Simulation summary

[r²SCAN] Ba2NbO6Tl (I4/m): dNN(Nb–O) = 1.99 Å, dNN(Tl–O) = 2.24 Å, dNN(Ba–O) = 2.81 Å
[r²SCAN] MgPd8Ga2 (C2/m): dNN(Pd–Ga) = 2.48 Å, dNN(Mg–Pd) = 2.60 Å
[r²SCAN] Ga2Pd4Sc3 (C2/m): dNN(Pd–Ga) = 2.57 Å, dNN(Sc–Pd) = 2.58 Å
[r²SCAN+rVV10] Ca2Sb2Zn (Cmc21): dNN(Zn–Sb) = 2.70 Å, dNN(Ca–Sb) = 3.10 Å